Simulation summary

r²SCAN predicts that chromium fluoride (Cr₂F₇) [P-1, triclinic] (remark: the magnetic order is undecided) has a net moment of 0.0 μB per atom.

r²SCAN gives lanthanum yttrium nitride (La₃YN₄) [R-3m, rhombohedral] a net moment of 0.0 μB per atom.

r²SCAN+U predicts that Ti8O11 [P1] has a net moment of 0.1 μB per atom.

HSE predicts that ZnSO₄ (zinc(II) sulfate) [I-4, tetragonal] has a net moment of 0.0 μB per atom.

r²SCAN+rVV10 gives potassium sodium bismuth fluoride (KNa₂BiF₆) [R3, rhombohedral] a net moment of 0.0 μB per atom.

r²SCAN+U predicts that CuCrO₄ (cupric chromate) [P4/nmm, tetragonal] has a net moment of 0.0 μB per atom.

r²SCAN predicts that NbCuGa [Amm2] has a net moment of 0.0 μB per atom.

r²SCAN gives CrFeCo₂ intermetallic [P4/mmm, tetragonal] a net moment of 0.5 μB per atom.

r²SCAN gives sodium manganese tin selenide (Na₂MnSnSe₄) [I-4, tetragonal] a net moment of 0.0 μB per atom.

r²SCAN predicts that Li₅IO₆ [C2/m, monoclinic] has a net moment of 0.0 μB per atom.

r²SCAN+rVV10 predicts that GeO2 [P-3m1] has a net moment of 0.0 μB per atom.

r²SCAN+rVV10 gives Mn₂Li₉P₄H [I4/m, tetragonal] a net moment of 0.0 μB per atom.